First-principles data

Calculations on a Hf atom (bonded to 6 O at 1.98 to 2.60 Å; 2.7 Å from the defect's centre; 2.9 Å into the amorphous HfO2 from the electrode's outer plane) at an N vacancy (0.3 Å outside the electrode's outer plane) in a stack of amorphous HfO2 between TaN(001) electrodes with 4.8 more O per nm² with r²SCAN ΔSCF (remark: atoms' shifts narrowly missed their lab check; one small model of the interface; the stack has a lower, rebuilt form; includes a wider rearrangement of the stack; atoms move off their sites; without the defect, a final state screened by an electron from the metal, up to 1 eV under the poorly screened one; a final state screened by an electron from the metal, up to 1 eV under the poorly screened one; the frozen core made Hf's shifts 21% too large in test molecules) yield a Hf 4f binding energy shift with respect to the same atom without the defect of -0.10 eV.
With PBEsol ΔSCF on r²SCAN geometries, we obtain for a Hf atom (bonded to 4 O at 1.96 to 2.34 Å, 1 Al at 3.05 Å and 1 La at 3.33 Å; bonded to the added La; 2.8 Å into the monoclinic HfO2(001) from the electrode's outer plane) at La on Ti's site (0.5 Å outside the electrode's outer plane) in a stack of monoclinic-phase HfO$_{2}$(001) capacitor with Ti$_{3}$AlC(001) electrodes (remark: atoms' shifts narrowly missed their lab check; one small model of the interface; atoms move off their sites; the stack's own moments are left out; without the defect, a final state screened by an electron from the metal, up to 1 eV under the poorly screened one; a final state screened by an electron from the metal, up to 1 eV under the poorly screened one; the frozen core made Hf's shifts 21% too large in test molecules) a Hf 4f binding energy shift with respect to the same atom without the defect of -0.24 eV, a Hf 4f core-level shift in the initial-state approximation, with respect to the same atom in the absence of the defect of -0.06 eV and a final-state contribution to the Hf 4f core-level shift relative to the same atom without the defect of -0.18 eV.
With HSE06 ΔSCF, we obtain for a Hf atom (bonded to 7 O at 2.04 to 2.29 Å; bonded to the added O; 3.1 Å into the amorphous HfO2 from the interface) at interstitial O (charge -2; 1.1 Å into the amorphous HfO2 from the interface) in a stack of amorphous HfO2 on amorphous SiO2 (remark: atoms' shifts narrowly missed their lab check; one small model of the interface; the frozen core made Hf's shifts 21% too large in test molecules) a Hf 4f XPS peak shift toward higher binding energy from the average position inside the amorphous HfO$_{2}$ before the defect is introduced of -0.21 eV.
With PBEsol ΔSCF on r²SCAN geometries, we obtain for germanium at the yttrium position neighboring hafnium at the yttrium position in bixbyite Y$_{2}$O$_{3}$ (charge 0, on the Y site with 6 O at 2.28 Å and the Y site with 6 O at 2.25 to 2.33 Å, atom: Hf with 6 O at 2.00 to 2.28 Å, part of the defect) (remark: such values missed their lab check, which had only other elements; the frozen core may make Hf's shifts 10 to 20% too large) a Hf 4f XPS chemical shift vs. Hf on the Y site (q = +1) of -0.63 eV.
With PBEsol ΔSCF on HSE06 geometries, we obtain for a Hf atom (bonded to 5 O at 1.99 to 2.08 Å and 1 Cl at 2.73 Å; bonded to the added Cl; 2.5 Å into the amorphous HfO2 from the interface) at a Si dangling bond (backed by three Si) with added Cl (charge 0; at the interface) in a stack of HfO$_{2}$-on-silicon system with (001) substrate orientation (remark: atoms' shifts narrowly missed their lab check; one small model of the interface; a final state kept from drawing electrons into an empty level; the frozen core made Hf's shifts 21% too large in test molecules) a Hf 4f XPS peak shift toward higher binding energy from the average position inside the amorphous HfO$_{2}$ before the defect is introduced of -0.07 eV, a Hf 4f core-level shift in the initial-state approximation, relative to the average for atoms inside the amorphous HfO$_{2}$ in the absence of the defect of 0.08 eV and a core-hole relaxation contribution to the Hf 4f chemical shift vs. the defect-free a-HfO$_{2}$ interior average of -0.15 eV.
With HSE06 ΔSCF, we obtain for a Hf atom (bonded to 6 O at 1.98 to 2.41 Å and 2 F at 2.09 to 2.35 Å; bonded to the added F; 1.4 Å into the orthorhombic Hf0.5Zr0.5O2 from the interface) at an O vacancy with added 2 F (charge +2; 0.3 Å into the orthorhombic Hf0.5Zr0.5O2 from the interface) in a stack of o-Hf$_{0.5}$Zr$_{0.5}$O$_{2}$(100)/a-SiO$_{2}$ heterostructure (remark: atoms' shifts narrowly missed their lab check; one small model of the interface; the alloy is an ordered stand-in; the defect has rebonded away from its first site; the frozen core made Hf's shifts 21% too large in test molecules) a Hf 4f CLS referenced to the mean line inside the orthorhombic Hf$_{0.5}$Zr$_{0.5}$O$_{2}$ without the defect of 1.41 eV.
With r²SCAN ΔSCF, we obtain for hafnium at the zirconium position neighboring nitrogen at the oxygen position in m-ZrO$_{2}$ (charge -1, on the O site with 4 Zr at 2.15 to 2.27 Å, atom: Hf with 6 O at 2.07 to 2.27 Å and 1 N at 2.18 Å, part of the defect) (remark: such values missed their lab check, which had only other elements; the frozen core may make Hf's shifts 10 to 20% too large) a Hf 4f XPS chemical shift vs. Hf on the Zr site (q = 0) of -0.44 eV, a Hf 4f BE shift due to initial-state effects, relative to the Hf-on-Zr defect at q = 0 of -0.35 eV and a final-state relaxation contribution to the Hf 4f BE shift (reference: Hf on the Zr sublattice at charge 0) of -0.09 eV.
Calculations on hafnium at the aluminum position neighboring lanthanum at the aluminum position in α-Al$_{2}$O$_{3}$ (charge +1, atom: Hf with 6 O at 2.01 to 2.07 Å, part of the defect) with r²SCAN ΔSCF (remark: such values missed their lab check, which had only other elements; the frozen core may make Hf's shifts 10 to 20% too large) yield a Hf 4f XPS chemical shift vs. Hf on the Al site (q = +1) of -0.33 eV, a Hf 4f BE shift due to initial-state effects, relative to the Hf-on-Al defect at q = +1 of -0.32 eV and a final-state relaxation contribution to the Hf 4f BE shift (reference: Hf on the Al sublattice at charge +1) of -0.01 eV.
Calculations on a Hf atom (bonded to 1 H at 1.98 Å and 6 O at 2.03 to 2.30 Å; bonded to the added H; 5.7 Å into the amorphous HfO2 from the other interface) at interstitial H (charge -1; 4.2 Å into the amorphous HfO2 from the interface) in a stack of all-amorphous HfO$_{2}$-on-Al$_{2}$O$_{3}$ stack with r²SCAN ΔSCF on HSE06 geometries (remark: atoms' shifts narrowly missed their lab check; one small model of the interface; includes a wider rearrangement of the stack; the frozen core made Hf's shifts 21% too large in test molecules) yield a Hf 4f binding energy shift with respect to the same atom without the defect of -0.23 eV.
Calculations on hafnium at the silicon position neighboring hafnium at the silicon position in beta-Si$_{3}$N$_{4}$ (charge 0, atom: Hf with 5 N at 1.98 to 2.65 Å, part of the defect) with PBEsol ΔSCF on r²SCAN geometries (remark: such values missed their lab check, which had only other elements; the frozen core may make Hf's shifts 10 to 20% too large) yield a Hf 4f XPS chemical shift vs. Hf on the Si site (q = 0) of -0.14 eV.
Calculations on F on O's site next to Hf on La's site in hexagonal La2O3 (P-3m1) (charge +2, on the O site with 6 La at 2.73 Å, atom: Hf with 6 O at 2.04 to 2.20 Å, part of the defect) with PBEsol ΔSCF on r²SCAN geometries (remark: such values missed their lab check, which had only other elements; the frozen core may make Hf's shifts 10 to 20% too large) yield a Hf 4f XPS chemical shift vs. Hf on the La site (q = +1) of 0.16 eV.
Calculations on a Hf atom (bonded to 5 O at 1.99 to 2.25 Å, 1 F at 2.11 Å and 1 Pt at 3.20 Å; bonded to the added F; 3.0 Å into the monoclinic HfO2(010) from the electrode's outer plane) at F on O's site (2.4 Å into the monoclinic HfO2(010) from the electrode's outer plane) in a stack of monoclinic HfO$_{2}$(010) with platinum(111) top and bottom electrodes with r²SCAN ΔSCF (remark: atoms' shifts narrowly missed their lab check; one small model of the interface; the frozen core made Hf's shifts 21% too large in test molecules) yield a Hf 4f binding energy shift with respect to the same atom without the defect of 0.37 eV.
Calculations on Nb on Hf's site next to interstitial H in monoclinic HfO2 (P21/c) (charge 0, atom: Hf with 7 O at 2.03 to 2.26 Å, 3.5 Å from the defect) with PBEsol ΔSCF on r²SCAN geometries (remark: such values missed their lab check, which had only other elements; the frozen core may make Hf's shifts 10 to 20% too large) yield a Hf 4f binding energy shift with respect to the pristine bulk of -0.15 eV.
Calculations on a Hf atom (bonded to 1 H at 2.00 Å and 6 O at 2.06 to 2.28 Å; bonded to the added H; 4.8 Å into the amorphous Hf0.5Zr0.5O2 from the SiO2/Hf0.5Zr0.5O2 interface nearest the channel's upper face) at interstitial H (charge -1; 4.4 Å into the amorphous Hf0.5Zr0.5O2 from the SiO2/Hf0.5Zr0.5O2 interface nearest the channel's lower face) in a stack of Hf0.5Zr0.5O2/SiO2 on Si(001) with PBEsol ΔSCF on HSE06 geometries (remark: atoms' shifts narrowly missed their lab check; one small model of the interface; includes a wider rearrangement of the stack; a final state kept from drawing electrons into an empty level; the frozen core made Hf's shifts 21% too large in test molecules; not converged with the cell's size) yield a Hf 4f XPS peak shift toward higher binding energy from the average position inside the amorphous Hf$_{0.5}$Zr$_{0.5}$O$_{2}$ before the defect is introduced of -0.13 eV and a Hf 4f core-level shift in the initial-state approximation, relative to the average for atoms inside the amorphous Hf$_{0.5}$Zr$_{0.5}$O$_{2}$ in the absence of the defect of -0.05 eV.
Calculations on a Hf atom (bonded to 4 O at 2.04 to 2.17 Å, 1 C at 2.07 Å and 1 N at 2.32 Å; bonded to the added C; 2.3 Å into the monoclinic HfO2(010) from the electrode's outer plane) at interstitial C (2.1 Å into the monoclinic HfO2(010) from the electrode's outer plane) in a stack of (010)-oriented monoclinic HfO$_{2}$ between two (001)-oriented TiN electrodes with r²SCAN ΔSCF (remark: atoms' shifts narrowly missed their lab check; one small model of the interface; the stack has a lower, rebuilt form; includes a wider rearrangement of the stack; atoms move off their sites; without the defect, a final state screened by an electron from the metal, up to 1 eV under the poorly screened one; the frozen core made Hf's shifts 21% too large in test molecules) yield a Hf 4f binding energy shift with respect to the same atom without the defect of -0.40 eV.
Calculations on a Hf atom (bonded to 6 O at 2.05 to 2.18 Å and 1 H at 2.21 Å; bonded to the added H; 2.8 Å into the monoclinic HfO2(010) from the electrode's outer plane) at H on O's site (1.8 Å into the monoclinic HfO2(010) from the electrode's outer plane) in a stack of monoclinic-phase HfO$_{2}$(010) capacitor with W(110) electrodes and 5.6 excess O atoms per nm² with PBEsol ΔSCF on r²SCAN geometries (remark: atoms' shifts narrowly missed their lab check; one small model of the interface; includes a wider rearrangement of the stack; without the defect, a final state screened by an electron from the metal, up to 1 eV under the poorly screened one; a final state screened by an electron from the metal, up to 1 eV under the poorly screened one; the frozen core made Hf's shifts 21% too large in test molecules) yield a Hf 4f binding energy shift with respect to the same atom without the defect of -0.55 eV, a Hf 4f core-level shift in the initial-state approximation, with respect to the same atom in the absence of the defect of -0.24 eV and a final-state contribution to the Hf 4f core-level shift relative to the same atom without the defect of -0.31 eV.
Calculations on a Hf atom (bonded to 6 O at 1.98 to 2.30 Å; 3.4 Å from the defect's centre; at the interface) at an O vacancy with added 2 H (charge +4; 0.7 Å into the amorphous HfO2 from the interface) in a stack of all-amorphous HfO$_{2}$-on-In$_{3}$GaZn$_{2}$O$_{8}$ stack with r²SCAN ΔSCF on HSE06 geometries (remark: atoms' shifts narrowly missed their lab check; one small model of the interface; includes a wider rearrangement of the stack; the passivant doesn't stay bonded at the defect; the frozen core made Hf's shifts 21% too large in test molecules) yield a Hf 4f XPS peak shift toward higher binding energy from the average position inside the amorphous HfO$_{2}$ before the defect is introduced of 0.50 eV.
Calculations on a Hf atom (bonded to 6 O at 2.01 to 2.23 Å; 2.3 Å from the defect's centre; 0.4 Å into the amorphous HfO2 from the interface) at an O vacancy (charge 0; 0.9 Å into the amorphous InGaZnO4 from the interface) in a stack of all-amorphous HfO$_{2}$-on-InGaZnO$_{4}$ stack with PBEsol ΔSCF on HSE06 geometries (remark: atoms' shifts narrowly missed their lab check; one small model of the interface; the frozen core made Hf's shifts 21% too large in test molecules) yield a Hf 4f XPS peak shift toward higher binding energy from the average position inside the amorphous HfO$_{2}$ before the defect is introduced of -0.17 eV, a Hf 4f core-level shift in the initial-state approximation, relative to the average for atoms inside the amorphous HfO$_{2}$ in the absence of the defect of -0.06 eV and a core-hole relaxation contribution to the Hf 4f chemical shift vs. the defect-free a-HfO$_{2}$ interior average of -0.11 eV.
With PBEsol ΔSCF on HSE06+D3(BJ) geometries, we obtain for a Hf atom (bonded to 5 O at 1.90 to 2.12 Å; 2.2 Å from the defect's centre; 5.2 Å into the amorphous HfO2 from the interface) at an O vacancy (charge +2; 3.1 Å into the amorphous HfO2 from the interface) in a stack of HfO$_{2}$ (amorphous) on MoS$_{2}$ (monolayer) (remark: atoms' shifts narrowly missed their lab check; one small model of the interface; the frozen core made Hf's shifts 21% too large in test molecules) a Hf 4f binding energy shift with respect to the same atom without the defect of 0.71 eV, a Hf 4f core-level shift in the initial-state approximation, with respect to the same atom in the absence of the defect of 0.75 eV and a final-state contribution to the Hf 4f core-level shift relative to the same atom without the defect of -0.04 eV.
Calculations on a Hf atom (bonded to 6 O at 1.98 to 2.22 Å; 2.0 Å from the defect's centre; at the interface) at an O vacancy with added 2 H (charge +4; 1.0 Å into the amorphous HfO2 from the interface) in a stack of all-amorphous HfO$_{2}$-on-InGa$_{3}$Zn$_{2}$O$_{8}$ stack with PBEsol ΔSCF on HSE06 geometries (remark: atoms' shifts narrowly missed their lab check; one small model of the interface; includes a wider rearrangement of the stack; the passivant doesn't stay bonded at the defect; the frozen core made Hf's shifts 21% too large in test molecules) yield a Hf 4f binding energy shift with respect to the same atom without the defect of 0.88 eV, a Hf 4f core-level shift in the initial-state approximation, with respect to the same atom in the absence of the defect of 0.81 eV and a final-state contribution to the Hf 4f core-level shift relative to the same atom without the defect of 0.07 eV.
Calculations on B on Al's site next to Hf on Al's site in wurtzite AlN (P63mc) (charge +1, atom: Hf with 5 N at 2.02 to 2.87 Å, part of the defect) with r²SCAN ΔSCF (remark: such values missed their lab check, which had only other elements; the frozen core may make Hf's shifts 10 to 20% too large) yield a Hf 4f XPS chemical shift vs. Hf on the Al site (q = +1) of -0.02 eV, a Hf 4f BE shift due to initial-state effects, relative to the Hf-on-Al defect at q = +1 of 0.00 eV and a final-state relaxation contribution to the Hf 4f BE shift (reference: Hf on the Al sublattice at charge +1) of -0.02 eV.
With r²SCAN ΔSCF on HSE06+D3(BJ) geometries, we obtain for a Hf atom (bonded to 5 O at 1.94 to 2.56 Å and 1 S at 2.93 Å; 2.0 Å from the defect's centre; 1.4 Å into the amorphous HfO2 from the interface) at an O dangling bond (backed by two Hf) (charge -1; 1.2 Å into the amorphous HfO2 from the interface) in a stack of HfO$_{2}$ (amorphous) on WS$_{2}$ (monolayer) (remark: atoms' shifts narrowly missed their lab check; one small model of the interface; the frozen core made Hf's shifts 21% too large in test molecules) a Hf 4f binding energy shift with respect to the same atom without the defect of -0.69 eV.
With PBEsol ΔSCF on HSE06 geometries, we obtain for a Hf atom (bonded to 4 O at 2.04 to 2.15 Å and 2 N at 2.37 to 2.41 Å; 3.1 Å from the defect's centre; 0.9 Å into the amorphous HfO2 from the interface at the N face (000-1) of GaN) at an N dangling bond (backed by three Ga) (charge 0; spin moment 1 μB; 1.2 Å into the GaN from the interface at the N face (000-1) of GaN) in a stack of HfO$_{2}$/GaN(0001) interface (remark: atoms' shifts narrowly missed their lab check; one small model of the interface; the mean of any spin-split line; the frozen core made Hf's shifts 21% too large in test molecules) a Hf 4f binding energy shift with respect to the same atom without the defect of -0.09 eV.
With LAK ΔSCF on r²SCAN geometries, we obtain for a Hf atom (bonded to 6 O at 2.04 to 2.23 Å; 2.1 Å from the defect's centre; 3.2 Å into the monoclinic HfO2(010) from the electrode's outer plane) at an O vacancy (4.4 Å into the monoclinic HfO2(010) from the electrode's outer plane) in a stack of monoclinic-phase HfO$_{2}$(010) capacitor with Mo(110) electrodes and 5.6 excess O atoms per nm² (remark: atoms' shifts narrowly missed their lab check; one small model of the interface; the shift's zero is unsure by a few tenths of an eV; the frozen core made Hf's shifts 21% too large in test molecules) a Hf 4f CLS vs. the average BE 3–5.5 Å from the metal in defect-free m-HfO$_{2}$(010) of -1.01 eV.